First-principles data

At the PBEsol level, a neutral missing Co atom in CoSb₃ (Im3̄, No. 204) (32-atom simulation cell, Sb-rich chemical potentials) (remark: doubtful) shows an E_form of 1.18 eV.

At the PBE level, a neutral Zn vacancy (site 1 of 3) in BeCd4Zn3Te8 (Pm) (32-atom cell, from the pure elements) (remark: doubtful: it includes the strain energy of another functional's geometry) shows an E_form of 1.19 eV.

According to MACE-MPA-0 (machine-learned potential), a neutral missing Mo atom (next to 3 S and 3 Te) in ordered MoS₁.₅Te₀.₅ (P3m1, No. 156) (24-atom supercell, elemental reference states) (remark: doubtful: it includes the strain energy of another functional's geometry) has an E_form of 2.90 eV.

According to PBEsol, a neutral Li interstitial in 9R Li (R-3m) (48-atom cell, from the pure elements) has an E_form of 0.65 eV.